Computed values

crystal	space group	case	functional	remark	result
In4AsP3	P-43m	interstitial W, an ordered alloy	DD-RSH-CAM	a lower state may be missing; a charge may not be stable; a further charge may be stable; this method missed its lab check	max. stable charge state q 4 e
zincblende zinc(II) selenide	-	tin dopant on a zinc site (Sn_Zn)	r2SCAN with HSE06 band edges	-	max. stable charge state q 2 e; minimum stable charge q_min 0.00 e
zincblende gallium(III) phosphide	-	silicon interstitial (Siᵢ)	DD-RSH-CAM	a lower state may be missing; a charge may not be stable; a further charge may be stable; this method missed its lab check	max. stable charge state q 2 e
rhombohedral YOF	R-3m	C on F's site	r2SCAN with HSE06 band edges	a further charge may be stable	max. stable charge state q 5 e; minimum stable charge q_min -3 e
C	Fd-3m	interstitial Ni	DD-RSH-CAM	a lower state may be missing; a further charge may be stable; this method missed its lab check	max. stable charge state q 1 e; minimum stable charge q_min 0.00 e
CuAu-ordered GaAlAs₂	#115	titanium dopant on a gallium site (Ti_Ga), chemically ordered alloy	DD-RSH-CAM	this method missed its lab check	max. stable charge state q 1 e; minimum stable charge q_min -1 e
silicon carbodiimide nitride (Si₂CN₄)	#41	aluminum interstitial (Alᵢ)	DD-RSH-CAM	a lower state may be missing; this method missed its lab check	max. stable charge state q 3 e
Al7BN8	Cm	Mg on B's site, an ordered alloy	r2SCAN with HSE06 band edges	a further charge may be stable; this method missed its lab check	max. stable charge state q 0.00 e; minimum stable charge q_min -1 e
wurtzite cadmium selenide	#186	phosphorus dopant on a cadmium site (P_Cd)	r2SCAN+rVV10 with HSE06 band edges	a charge may not be stable	max. stable charge state q 3 e
zincblende indium(III) phosphide	-	bismuth dopant on an indium site (Bi_In)	DD-RSH-CAM	a further charge may be stable	max. stable charge state q 2 e; minimum stable charge q_min 0.00 e
GaAl₇N₈	#8	cadmium dopant on an aluminum site (Cd_Al), chemically ordered alloy, 2a site, 4 N neighbors, mean bond length 1.90 Å	DD-RSH-CAM	a lower state may be missing; a further charge may be stable; this method missed its lab check	max. stable charge state q 1 e; minimum stable charge q_min -1 e
rhombohedral bismuth(III) telluride	#166	hydrogen interstitial (Hᵢ)	DD-RSH-CAM	a lower state may be missing; this method missed its lab check	max. stable charge state q 1 e; minimum stable charge q_min -1 e
GeSi₃	#115	rhenium dopant on a silicon site (Re_Si), at the 1c lattice site of an ordered alloy, surrounded by 4 silicon atoms averaging 2.36 Å from the site	DD-RSH-CAM	this method missed its lab check	max. stable charge state q 0.00 e; minimum stable charge q_min -1 e
ferroelectric LiNbO3	R3c	interstitial Mg	DD-RSH-CAM	a lower state may be missing; the guest may have taken a host atom's site; a further charge may be stable; this method missed its lab check	max. stable charge state q 2 e
bixbyite In2O3	Ia-3	Ta on In's site, on the 24d site with 6 O neighbours at a mean 2.19 Å	r2SCAN with HSE06 band edges	a further charge may be stable	max. stable charge state q 2 e; minimum stable charge q_min 0.00 e
cubic calcium fluoride	-	lithium dopant on a calcium site (Li_Ca)	r2SCAN with HSE06 band edges	the carriers may be the host's own; a charge may not be stable; this method missed its lab check	max. stable charge state q 1 e